Calculated properties

## amorphous In-Ga-Zn oxide (In:Ga:Zn = 3:1:2), O atom (bonded to 2 In and 2 Zn; 3.49 Å from the defect) at an O vacancy (charge 0; the missing O was bonded to 1 In, 2 Ga and 1 Zn; nearest metals In at 1.7 Å, Ga at 2.0 Å, Zn at 2.1 Å, Ga at 2.2 Å and In at 3.7 Å)
r2SCAN meta-GGA results
remark: not checked against measurements; a learned potential made the glass; it may ionize in a larger cell; with the core hole its sign may differ
initial-state oxygen 1s core-electron binding energy minus its mean value in the film without defects: 0.25 eV
initial-state contribution to the O 1s binding energy shift, referenced to the same atom with no defect present: 0.12 eV

## underdense amorphous InGaZnO4 of density 5.53 g/cm³, O atom (bonded to 2 Ga and 2 Zn; to 2 Ga and 3 Zn without the defect; 3.51 Å from the defect) at interstitial H (charge -1; as a hydroxyl; nearest metals Zn at 2.4 Å, Zn at 2.4 Å, Ga at 2.5 Å, In at 2.9 Å and Ga at 2.9 Å)
r2SCAN meta-GGA results
remark: not checked against measurements; a learned potential made the glass; metals trap two of the electrons, and in HSE06 such forms are almost never as stable as charge +1; includes a lasting rearrangement of the glass; without the cell's charged background, about 0.2 eV higher per unit of positive charge; with the core hole its sign may differ
initial-state oxygen 1s core-electron binding energy minus its mean value in the film without defects: -0.09 eV
initial-state contribution to the O 1s binding energy shift, referenced to the same atom with no defect present: 0.06 eV

## amorphous oxide with a metal composition of In:Ga:Zn = 5:1:3, O vacancy (charge +2)
r2SCAN meta-GGA results
remark: not checked against measurements; a learned potential made the glass; without the cell's charged background, about 0.2 eV higher per unit of positive charge; with the core hole its sign may differ; some sites aren't minima in HSE06; some sites include a lasting rearrangement of the glass
mean of 16 per-site averages of the initial-state O 1s XPS binding energy shift for oxygen within 4 Å of the defect, with respect to the same atoms in its absence: 0.16 eV
ΔBE(O 1s) (initial state, with defect minus without for the same atoms, mean over O at r ≤ 4 Å from the defect, min over 16 sites): -0.09 eV
initial-state O 1s core-level shift (CLS) in binding energy, averaged over O within a 4 Å radius of the defect versus the same atoms in the pristine host, highest among 16 defect sites: 0.36 eV

## amorphous InGaO_x (In/Ga = 1/1), O atom (bonded to 3 In and 1 Ga; 3.41 Å from the defect) at an O vacancy (charge 0; the missing O was bonded to 3 In and 1 Ga; nearest metals Ga at 1.7 Å, In at 2.0 Å, In at 2.5 Å, In at 2.7 Å and In at 3.2 Å)
r2SCAN meta-GGA results
remark: not checked against measurements; a learned potential made the glass; it may ionize in a larger cell; with the core hole its sign may differ
initial-state oxygen 1s core-electron binding energy minus its mean value in the film without defects: -0.39 eV
initial-state contribution to the O 1s binding energy shift, referenced to the same atom with no defect present: -0.20 eV